First-principles data

Within r2SCAN+rVV10, Hf0.5Zr0.5O2 with the monoclinic P21/c structure, Dy acceptors on 6.25% of the cation sublattice, O-site vacancies (1.56%) providing charge compensation (stress-free, one quasi-random Hf15Zr15Dy2O63 cell) is found to have a mean Born effective charge on Dy atoms of 3.92 e, a mean Born effective charge on Hf atoms of 5.14 e, a mean Born effective charge on Zr atoms of 5.23 e and a mean Born effective charge on O atoms of -2.59 e.
Within r2SCAN+rVV10, monoclinic (P21/c) ZrO2 with Dy on 6.25% of the cation sites and compensating vacancies on 1.56% of the O sites (stress-free, one quasi-random Zr30Dy2O63 cell) is found to have a mean Born effective charge on Dy atoms of 3.94 e, a mean Born effective charge on Zr atoms of 5.27 e and a mean Born effective charge on O atoms of -2.63 e.